Calculations on Ir1 Mn1 O4 (I41md) with r2SCAN+U yield a reflectance (450 nm) of 29 %, a reflectance (550 nm) of 27 %, a reflectance (633 nm) of 23 % and a reflectance (650 nm) of 22 %.

With r2SCAN, we obtain for C3 Ga2 Ta5 (R-3m) a reflectance (450 nm) of 53 %, a reflectance (550 nm) of 56 %, a reflectance (633 nm) of 55 % and a reflectance (650 nm) of 55 %.

Calculations on Sr2AuAl4Si3 (P-4m2) with r2SCAN yield a reflectance (450 nm) of 56 %, a reflectance (550 nm) of 53 %, a reflectance (633 nm) of 57 % and a reflectance (650 nm) of 58 %.

With r2SCAN, we obtain for Ni2 P2 Y1 (I4/mmm) a reflectance (450 nm) of 44 %, a reflectance (550 nm) of 44 %, a reflectance (633 nm) of 46 % and a reflectance (650 nm) of 47 %.